Crystal; Symmetry; Method; E_f [eV/atom]
Cs2GaAlSe4; C2; r2SCAN+rVV10; -1.3